DFT results

formula, symmetry, system, method, result
ErOBr, R-3m, temperature: 300, r²SCAN+rVV10, lattice thermal conductivity in r2SCAN with dispersion forces at 300 K in the best direction 17.4 W/(m K); mean lattice thermal conductivity with one isotope of each element at 300 K by the Boltzmann equation in r2SCAN 12.42 W/(m K); share of the heat-carrying phonons' scattering that is by four-phonon collisions at 300 K by the Boltzmann equation in r2SCAN 7 %; free path beyond which half of the heat is carried at 300 K by the Boltzmann equation in r2SCAN 46.8 nm
PdPt2S6, P-3m1, temperature: 300, r²SCAN+rVV10, "lattice thermal conductivity in r2SCAN with dispersion forces at 300 K in the best direction 106.8 W/(m K); lattice thermal conductivity in its worst direction at 300 K by the Boltzmann equation in r2SCAN 1.41 W/(m K); ratio of the lattice thermal conductivity in r2SCAN with dispersion forces at 300 K in the best direction to that in the worst 75.9; mean lattice thermal conductivity with one isotope of each element at 300 K by the Boltzmann equation in r2SCAN 76.91 W/(m K); mean width of the phonons, as a share of their frequency, in r2SCAN with dispersion forces at 300 K 0.3 %; share of the lattice thermal conductivity that is tunnelling between modes at 300 K by the Boltzmann equation in r2SCAN 0.0 %"
ZrSeS2, Pm, temperature: 300, r²SCAN+rVV10, lattice thermal conductivity in r2SCAN with dispersion forces at 300 K in the best direction 5.4 W/(m K); mean lattice thermal conductivity with one isotope of each element at 300 K by the Boltzmann equation in r2SCAN 3.00 W/(m K); share of the heat-carrying phonons' scattering that is by four-phonon collisions at 300 K by the Boltzmann equation in r2SCAN 15 %; free path beyond which half of the heat is carried at 300 K by the Boltzmann equation in r2SCAN 10.3 nm
BiAl2Te2, P-3m1, temperature: 300, r²SCAN+D4, "lattice thermal conductivity in r2SCAN with dispersion forces at 300 K in the best direction 6.6 W/(m K); lattice thermal conductivity in its worst direction at 300 K by the Boltzmann equation in r2SCAN 0.20 W/(m K); ratio of the lattice thermal conductivity in r2SCAN with dispersion forces at 300 K in the best direction to that in the worst 32.5; mean lattice thermal conductivity with one isotope of each element at 300 K by the Boltzmann equation in r2SCAN 4.79 W/(m K); mean width of the phonons, as a share of their frequency, at 300 K by the Boltzmann equation in r2SCAN 1.1 %; free path beyond which half of the heat is carried at 300 K by the Boltzmann equation in r2SCAN 32.6 nm"